Simulation summary

With r2SCAN+rVV10, we obtain for hexagonal KAcTe2 (space group No. 194) a DOS-weighted average of E − E_VBM over occupied Te 5s states of -9.50 eV, a Te 5p PDOS per atom integrated over occupied states of 4.7 and a DOS-weighted average of E − E_VBM over occupied Te 5p states of -1.13 eV.
Calculations on monoclinic Rb3Tl2AgCl6 (space group No. 12) with r2SCAN+rVV10 yield a DOS-weighted average of E − E_VBM over occupied Ag 4d states of -1.16 eV, a Cl 3p PDOS per atom integrated over occupied states of 5.6 and a DOS-weighted average of E − E_VBM over occupied Cl 3p states of -1.77 eV.
With r2SCAN+rVV10, we obtain for CsTl3Cl4 (space group Cmmm) a DOS-weighted average of E − E_VBM over occupied Cl 3p states of -1.82 eV.
Calculations on Rb2InSbI6 (space group R3) with r2SCAN+rVV10 yield a DOS-weighted average of E − E_VBM over occupied Sb 5s states of -9.69 eV, a Sb 5p PDOS per atom integrated over occupied states of 2.5, an I 5p PDOS per atom integrated over occupied states of 5.4 and a DOS-weighted average of E − E_VBM over occupied I 5p states of -3.21 eV.
With r2SCAN+rVV10, we obtain for monoclinic Tl3YU2Se6 (space group No. 12) a DOS-weighted average of E − E_VBM over occupied U 5f states of -0.32 eV, a Se 4p PDOS per atom integrated over occupied states of 4.5 and a DOS-weighted average of E − E_VBM over occupied Se 4p states of -3.39 eV.
With r2SCAN+rVV10, we obtain for rhombohedral CuAsCl (space group No. 166) a DOS-weighted average of E − E_VBM over occupied Cl 3p states of -4.34 eV.
Calculations on orthorhombic RbLiAc2S4 (space group No. 63) with r2SCAN+rVV10 yield a DOS-weighted average of E − E_VBM over occupied S 3p states of -1.05 eV.
Calculations on Rb4SrU3S12 (space group Im-3m) with r2SCAN+rVV10 yield a DOS-weighted average of E − E_VBM over occupied S 3p states of -2.03 eV.
With r2SCAN+rVV10, we obtain for rhombohedral As2Te2S (space group No. 166) a DOS-weighted average of E − E_VBM over occupied Te 5p states of -2.71 eV, a S 3p PDOS per atom integrated over occupied states of 4.5 and a DOS-weighted average of E − E_VBM over occupied S 3p states of -3.05 eV.
With r2SCAN+rVV10, we obtain for tetragonal Ga2PoSe4 (space group No. 87) a DOS-weighted average of E − E_VBM over occupied Se 4p states of -2.80 eV.
Calculations on tetragonal Ba2PtUS6 (space group No. 87) with r2SCAN+rVV10 yield a DOS-weighted average of E − E_VBM over occupied U 5f states of -1.32 eV, a S 3p PDOS per atom integrated over occupied states of 4.7 and a DOS-weighted average of E − E_VBM over occupied S 3p states of -2.37 eV.
Calculations on CsNaSnI6 (space group P312) with r2SCAN+rVV10 yield a DOS-weighted average of E − E_VBM over occupied I 5p states of -0.96 eV.
With r²SCAN, we obtain for monoclinic La2BiH3 (space group No. 12) a DOS-weighted average of E − E_VBM over occupied Bi 6p states of -1.43 eV, a H 1s PDOS per atom integrated over occupied states of 1.1 and a DOS-weighted average of E − E_VBM over occupied H 1s states of -3.81 eV.
With r2SCAN+rVV10, we obtain for triclinic Cs2Sb2Se5 (space group No. 2) a DOS-weighted average of E − E_VBM over occupied Se 4p states of -2.16 eV.
With r2SCAN+rVV10, we obtain for tetragonal Rb2PaI2Br4 (space group No. 139) a DOS-weighted average of E − E_VBM over occupied I 5p states of -2.90 eV, a Br 4p PDOS per atom integrated over occupied states of 5.4 and a DOS-weighted average of E − E_VBM over occupied Br 4p states of -3.49 eV.
Calculations on tetragonal K2Yb2BiSb (space group No. 99) with r2SCAN+rVV10 yield a DOS-weighted average of E − E_VBM over occupied Sb 5p states of -2.33 eV.